Calculated properties

Tl5Cl2Br3 (space group C2/m) / r²SCAN / formation energy: -1.10 eV per atom
RuMoV2 (space group Fm-3m) / r2SCAN+SOC / formation energy: -0.31 eV per atom
MgAu2Ga (space group P4/mmm) / GGA-PBEsol / formation energy: -0.38 eV per atom
YLi3As2 (space group P-3m1) / HSE / formation energy: -1.16 eV per atom
Zn3SSe2 (space group Immm) / BEEF-vdW / formation energy: -0.44 eV per atom
AgRbBr2 (space group R-3m) / LDA / formation energy: -1.39 eV per atom
CuNa4KO2Se (space group P4/mmm) / r²SCAN / formation energy: -1.27 eV per atom
Ga4BP5 (space group I-4) / PET-MAD-S 1.6 (machine-learned potential) / formation energy: -0.44 eV per atom
MoNbSi (space group Fmmm) / HSE / formation energy: -0.48 eV per atom
ZnCd2SeTe2 (space group Cmc2_1) / r2SCAN+D4 (remark: doubtful: it includes the strain energy of another functional's geometry) / formation energy: -0.61 eV per atom
CuRh2Ge (space group Fm-3m) / r2SCAN+rVV10 / formation energy: -0.41 eV per atom
BAl4AsSb4 (space group R3m) / GGA-PBEsol / formation energy: 0.14 eV per atom
Sn2SiGe5 (space group Cm) / PET-OMat-S (machine-learned potential) / formation energy: 0.05 eV per atom
SnGe2Si2 (space group Cm) / PET-MAD-S 1.6 (machine-learned potential) / formation energy: 0.06 eV per atom
Al4Se5S (space group P1) / HSE / formation energy: -1.02 eV per atom
Rb4SnGe3Sb2Bi2 (space group Cm) / GGA-PBEsol / formation energy: -0.22 eV per atom
Mo2V (space group C2/m) / GGA-PBEsol / formation energy: -0.12 eV per atom
Sr2ZnNBi (space group P2_1/m) / r2SCAN+D3(BJ) (remark: doubtful: it includes the strain energy of another functional's geometry) / formation energy: -0.85 eV per atom
Au2TaMg (space group Pmmm) / LDA / formation energy: -0.33 eV per atom
AuFe4Zr (space group F-43m) / BEEF-vdW / formation energy: -0.17 eV per atom
Al4PdSi (space group R-3m) / revTPSS (remark: doubtful: it includes the strain energy of another functional's geometry) / formation energy: -0.24 eV per atom
PtRu3Mo2W2 (space group Cmm2) / LDA (remark: doubtful: it includes the strain energy of another functional's geometry) / formation energy: -0.07 eV per atom
Tl4SbBi3 (space group P-43m) / LDA / formation energy: 0.19 eV per atom
Na2Cs2OI2 (space group I4/mmm) / MACE-MPA-0 (machine-learned potential) / formation energy: -1.40 eV per atom
LiAg4F5 (space group I4/m) / SevenNet-0+D3(BJ) (machine-learned potential) / formation energy: -1.33 eV per atom
TlSrCsCl6 (space group P312) / GGA-PBEsol / formation energy: -1.65 eV per atom
PdLaO4 (space group P-1) / GGA-PBEsol / formation energy: -1.56 eV per atom
NbPt2 (space group Immm) / HSE / formation energy: -0.86 eV per atom
LiAg4I5 (space group R-3m) / GGA-PBEsol / formation energy: -0.51 eV per atom
Ga2MgSiN4 (space group Pmm2) / PET-MAD-S 1.6 (machine-learned potential) / formation energy: -0.91 eV per atom
BaLa2HfO6 (space group R3) / LDA (remark: doubtful: it includes the strain energy of another functional's geometry) / formation energy: -3.60 eV per atom
AlTe (space group F-43m) / r2SCAN+D3(BJ) / formation energy: 0.15 eV per atom